DFT results

According to GGA-PBEsol, ordered Mg0.75Cd0.25O (Pmm2) has a cell volume per atom of 12.3 Å³ per atom. At the r2SCAN meta-GGA level, Nb2WSi6 (C222) shows a cell volume per atom of 14.1 Å³ per atom. According to GAM, AlGa2NAs2 (Imm2) (+0.75% uniaxial strain along [100]) has a cell volume per atom of 19.4 Å³ per atom. According to r2SCAN+rVV10, Tl3InF4 (I4mm) has a cell volume per atom of 19.9 Å³ per atom.